{"formula": "phosphosilicate glass with one P to eight Si (modelled as Si32P4O74)", "case": "one H2O molecule, at one cell's bottleneck, in a ring of 9 Si, 2 P and 11 O atoms, centred 1.54 Å from the nearest atom of the undisturbed glass, closest contact H to O 1.61 Å, at the transition state", "xc": "r²SCAN+rVV10", "remark": "the glass is a bond-switching model", "harmonic wavenumber of the guest with the glass held still (7th highest mode) [cm-1]": 350, "harmonic wavenumber of the guest with the glass held still (8th highest mode) [cm-1]": 170}
{"formula": "borophosphosilicate glass with three B and two P to 14 Si (modelled as Si28B6P4O75)", "case": "one NH3 molecule, at one cell's lowest site, centred 2.2 Å from the nearest atom of the undisturbed glass, closest contact N to B 1.69 Å, at rest", "xc": "r²SCAN+rVV10", "remark": "the glass is a bond-switching model; a structure isn't fully relaxed", "harmonic wavenumber of the guest with the glass held still (highest mode) [cm-1]": 3500, "harmonic wavenumber of the guest with the glass held still (2nd highest mode) [cm-1]": 3460, "harmonic wavenumber of the guest with the glass held still (3rd highest mode) [cm-1]": 3380, "harmonic wavenumber of the guest with the glass held still (4th highest mode) [cm-1]": 1640, "harmonic wavenumber of the guest with the glass held still (5th highest mode) [cm-1]": 1620, "harmonic wavenumber of the guest with the glass held still (6th highest mode) [cm-1]": 1360}
{"formula": "amorphous Si4O5N2 network", "case": "one HF molecule, at one cell's lowest site, centred 2.69 Å from the nearest atom of the undisturbed glass, closest contact H to N 1.73 Å, at rest", "xc": "r²SCAN+rVV10", "remark": "a learned potential made the glass; for the intact gas, which may also react with the glass", "harmonic wavenumber of the guest with the glass held still (highest mode) [cm-1]": 3300, "harmonic wavenumber of the guest with the glass held still (2nd highest mode) [cm-1]": 800, "harmonic wavenumber of the guest with the glass held still (3rd highest mode) [cm-1]": 750, "harmonic wavenumber of the guest with the glass held still (4th highest mode) [cm-1]": 180, "harmonic wavenumber of the guest with the glass held still (5th highest mode) [cm-1]": 140, "harmonic wavenumber of the guest with the glass held still (6th highest mode) [cm-1]": 70}
{"formula": "amorphous Al2O3 network", "case": "one Kr atom, at one cell's lowest site, centred 2.33 Å from the nearest atom of the undisturbed glass, closest contact Kr to Al 2.75 Å, at rest", "xc": "r²SCAN+rVV10", "remark": "a learned potential made the glass", "harmonic wavenumber of the guest with the glass held still (highest mode) [cm-1]": 160, "harmonic wavenumber of the guest with the glass held still (2nd highest mode) [cm-1]": 140, "harmonic wavenumber of the guest with the glass held still (3rd highest mode) [cm-1]": 100}
{"formula": "porous organosilicate glass (SiCOH) with two methyl groups to three Si (modelled as Si27C18O45H54)", "case": "one CO2 molecule, at one cell's lowest site, centred 2.64 Å from the nearest atom of the undisturbed glass, closest contact O to H 2.58 Å, at rest", "xc": "r²SCAN+rVV10", "remark": "the glass is a bond-switching model", "harmonic wavenumber of the guest with the glass held still (highest mode) [cm-1]": 2410, "harmonic wavenumber of the guest with the glass held still (2nd highest mode) [cm-1]": 1350, "harmonic wavenumber of the guest with the glass held still (3rd highest mode) [cm-1]": 640, "harmonic wavenumber of the guest with the glass held still (4th highest mode) [cm-1]": 630, "harmonic wavenumber of the guest with the glass held still (5th highest mode) [cm-1]": 100, "harmonic wavenumber of the guest with the glass held still (6th highest mode) [cm-1]": 80}
{"formula": "Si36O75H6 model of amorphous SiO2 with a 1:6 OH-to-Si ratio", "case": "one H2 molecule, at one cell's bottleneck, in a ring of 9 Si and 9 O atoms, centred 1.98 Å from the nearest atom of the undisturbed glass, closest contact H to H 2.04 Å, at the transition state", "xc": "r²SCAN+rVV10", "remark": "the glass is a bond-switching model", "harmonic wavenumber of the guest with the glass held still (highest mode) [cm-1]": 4470, "harmonic wavenumber of the guest with the glass held still (2nd highest mode) [cm-1]": 740, "harmonic wavenumber of the guest with the glass held still (3rd highest mode) [cm-1]": 580, "harmonic wavenumber of the guest with the glass held still (4th highest mode) [cm-1]": 420, "harmonic wavenumber of the guest with the glass held still (5th highest mode) [cm-1]": 340}
{"formula": "amorphous Nb2O5 network", "case": "one Ne atom, at one cell's lowest site, centred 2.61 Å from the nearest atom of the undisturbed glass, closest contact Ne to O 2.67 Å, at rest", "xc": "r²SCAN+rVV10", "remark": "a learned potential made the glass", "harmonic wavenumber of the guest with the glass held still (highest mode) [cm-1]": 150, "harmonic wavenumber of the guest with the glass held still (2nd highest mode) [cm-1]": 100, "harmonic wavenumber of the guest with the glass held still (3rd highest mode) [cm-1]": 80}
{"formula": "a-SiBCN (8 at.% H, Si28B24N54C8H10 supercell)", "case": "one Ne atom, at one cell's bottleneck, in a ring of 4 Si, 3 B and 7 N atoms, centred 1.85 Å from the nearest atom of the undisturbed glass, closest contact Ne to N 2.25 Å, at the transition state", "xc": "r²SCAN+rVV10", "remark": "the glass is a bond-switching model", "harmonic wavenumber of the guest with the glass held still (highest mode) [cm-1]": 440, "harmonic wavenumber of the guest with the glass held still (2nd highest mode) [cm-1]": 230}
{"formula": "a-Si:H with 10 at.% H (H12Si108 model)", "case": "one H2 molecule, at one cell's lowest site, centred 2.32 Å from the nearest atom of the undisturbed glass, closest contact H to H 2.17 Å, at rest", "xc": "r²SCAN+rVV10", "remark": "a learned potential made the glass", "harmonic wavenumber of the guest with the glass held still (highest mode) [cm-1]": 4280, "harmonic wavenumber of the guest with the glass held still (2nd highest mode) [cm-1]": 380, "harmonic wavenumber of the guest with the glass held still (3rd highest mode) [cm-1]": 210, "harmonic wavenumber of the guest with the glass held still (4th highest mode) [cm-1]": 190, "harmonic wavenumber of the guest with the glass held still (5th highest mode) [cm-1]": 130}
{"formula": "a-SiOCN (11 at.% H, Si40O40N18C10H14 supercell)", "case": "one N2 molecule, at one cell's bottleneck, in a ring of 11 Si, 2 C, 2 N and 7 O atoms, centred 2.24 Å from the nearest atom of the undisturbed glass, closest contact N to H 2.41 Å, at the transition state", "xc": "r²SCAN+rVV10", "remark": "the glass is a bond-switching model; for the intact gas, which may also react with the glass", "harmonic wavenumber of the guest with the glass held still (highest mode) [cm-1]": 2490, "harmonic wavenumber of the guest with the glass held still (2nd highest mode) [cm-1]": 200, "harmonic wavenumber of the guest with the glass held still (3rd highest mode) [cm-1]": 180, "harmonic wavenumber of the guest with the glass held still (4th highest mode) [cm-1]": 160, "harmonic wavenumber of the guest with the glass held still (5th highest mode) [cm-1]": 130}
{"formula": "amorphous Ga2O3 network", "case": "one H2O molecule, at one cell's lowest site, centred 1.92 Å from the nearest atom of the undisturbed glass, closest contact H to O 1.38 Å, at rest", "xc": "r²SCAN+rVV10", "remark": "a learned potential made the glass; for the intact gas, which may also react with the glass", "harmonic wavenumber of the guest with the glass held still (highest mode) [cm-1]": 2200, "harmonic wavenumber of the guest with the glass held still (2nd highest mode) [cm-1]": 1880, "harmonic wavenumber of the guest with the glass held still (3rd highest mode) [cm-1]": 1570, "harmonic wavenumber of the guest with the glass held still (4th highest mode) [cm-1]": 1280, "harmonic wavenumber of the guest with the glass held still (5th highest mode) [cm-1]": 1250, "harmonic wavenumber of the guest with the glass held still (6th highest mode) [cm-1]": 1010}
{"formula": "low-density amorphous form of SiO2", "case": "one HF molecule, at one cell's lowest site, centred 2.63 Å from the nearest atom of the undisturbed glass, closest contact H to O 1.71 Å, at rest", "xc": "r²SCAN+rVV10", "remark": "the glass is a bond-switching model", "harmonic wavenumber of the guest with the glass held still (highest mode) [cm-1]": 3650, "harmonic wavenumber of the guest with the glass held still (2nd highest mode) [cm-1]": 700, "harmonic wavenumber of the guest with the glass held still (3rd highest mode) [cm-1]": 600, "harmonic wavenumber of the guest with the glass held still (4th highest mode) [cm-1]": 170, "harmonic wavenumber of the guest with the glass held still (5th highest mode) [cm-1]": 60, "harmonic wavenumber of the guest with the glass held still (6th highest mode) [cm-1]": 40}
{"formula": "amorphous HfAl2O5 network", "case": "one H2O molecule, at one cell's bottleneck, centred 1.72 Å from the nearest atom of the undisturbed glass, closest contact H to O 1.45 Å, at the transition state", "xc": "r²SCAN+rVV10", "remark": "a learned potential made the glass; bonds of the glass change; for the intact gas, which may also react with the glass; the gas reacts beyond the saddle", "harmonic wavenumber of the guest with the glass held still (highest mode) [cm-1]": 3230, "harmonic wavenumber of the guest with the glass held still (2nd highest mode) [cm-1]": 2460, "harmonic wavenumber of the guest with the glass held still (3rd highest mode) [cm-1]": 1560, "harmonic wavenumber of the guest with the glass held still (4th highest mode) [cm-1]": 1400, "harmonic wavenumber of the guest with the glass held still (5th highest mode) [cm-1]": 1250, "harmonic wavenumber of the guest with the glass held still (6th highest mode) [cm-1]": 500}
{"formula": "amorphous SiO_x network with stoichiometry x = 1.75 (represented by Si40O70)", "case": "one H2 molecule, at one cell's bottleneck, in a ring of 8 Si and 7 O atoms, centred 2.19 Å from the nearest atom of the undisturbed glass, closest contact H to O 2.22 Å, at the transition state", "xc": "r²SCAN+rVV10", "remark": "the glass is a bond-switching model", "harmonic wavenumber of the guest with the glass held still (highest mode) [cm-1]": 4490, "harmonic wavenumber of the guest with the glass held still (2nd highest mode) [cm-1]": 640, "harmonic wavenumber of the guest with the glass held still (3rd highest mode) [cm-1]": 570, "harmonic wavenumber of the guest with the glass held still (4th highest mode) [cm-1]": 340, "harmonic wavenumber of the guest with the glass held still (5th highest mode) [cm-1]": 190}
{"formula": "organosilicate glass (SiCOH) with one methyl group to each Si (modelled as Si22C22O33H66)", "case": "one HCl molecule, at one cell's lowest site, centred 1.41 Å from the nearest atom of the undisturbed glass, closest contact H to O 1.78 Å, at rest", "xc": "r²SCAN+rVV10", "remark": "the glass is a bond-switching model", "harmonic wavenumber of the guest with the glass held still (highest mode) [cm-1]": 2500, "harmonic wavenumber of the guest with the glass held still (2nd highest mode) [cm-1]": 630, "harmonic wavenumber of the guest with the glass held still (3rd highest mode) [cm-1]": 460, "harmonic wavenumber of the guest with the glass held still (4th highest mode) [cm-1]": 130, "harmonic wavenumber of the guest with the glass held still (5th highest mode) [cm-1]": 80, "harmonic wavenumber of the guest with the glass held still (6th highest mode) [cm-1]": 60}
{"formula": "Si36N22C28H54 model of a-SiCN:H at 39 at% H", "case": "one H2O molecule, at one cell's lowest site, centred 1.84 Å from the nearest atom of the undisturbed glass, closest contact O to H 1.83 Å, at rest", "xc": "r²SCAN+rVV10", "remark": "the glass is a bond-switching model; for the intact gas, which may also react with the glass", "harmonic wavenumber of the guest with the glass held still (highest mode) [cm-1]": 3810, "harmonic wavenumber of the guest with the glass held still (2nd highest mode) [cm-1]": 3420, "harmonic wavenumber of the guest with the glass held still (3rd highest mode) [cm-1]": 1620, "harmonic wavenumber of the guest with the glass held still (4th highest mode) [cm-1]": 710, "harmonic wavenumber of the guest with the glass held still (5th highest mode) [cm-1]": 430, "harmonic wavenumber of the guest with the glass held still (6th highest mode) [cm-1]": 320}